Simulation summary

SrAgIn2 in #166
functional: DFT (r2SCAN)
real part ε_1 of the complex permittivity for 633 nm light: -2.6
imaginary part of the dielectric constant at a wavelength of 633 nm: 8.5

stillwellite-type lead borophosphate
functional: DFT (r2SCAN)
B/G ratio: 2.05
longitudinal elastic wave velocity (v_l): 5.41 km s⁻¹
transverse speed of sound: 2.94 km s⁻¹
average elastic wave velocity v_m: 3.28 km s⁻¹
Debye temperature: 428 K
glass limit of κ_lat: 1.2 W/(m K)